OH-terminated α-quartz SiO2(0001) (9.7 geminal silanols/nm²), etch step (*O)2Si(OH)2 + HF(g) + MeOH(g) → (*O)2SiF(OH) + CH3OH(g) + H2O(g) (HF replacing OH, with MeOH as the proton's relay), 1.44 nm² cell; transition-state theory on ωB97M-V//r²SCAN+rVV10 with a CCSD(T) cluster correction (remark: r2SCAN+rVV10 missed its lab check on barriers; the products lie above the transition state); log10 of the rate constant of crossing the barrier in s⁻¹ (from the adsorbed state, 25 °C): 0.4; log10 of the rate constant of crossing the barrier in s⁻¹ (from the adsorbed state, 250 °C): 5.5; log10 of the rate constant of crossing the barrier in s⁻¹ (from the adsorbed state, 600 °C): 8.3
H:Si(100)-2×1 with both atoms of every dimer singly terminated, reaction Si-H* + TaCl5 → Si-Cl* + TaHCl4 (ligand's swap with surface hydrogen), 1.18 nm² cell; transition-state theory on rev-vdW-DF2//r²SCAN+rVV10 (remark: not checked against measurements); log10 of the rate constant of crossing the barrier in s⁻¹ (from the adsorbed state, 300 °C): 3.9; log10 of the rate constant of crossing the barrier in s⁻¹ (from the adsorbed state, 400 °C): 5.1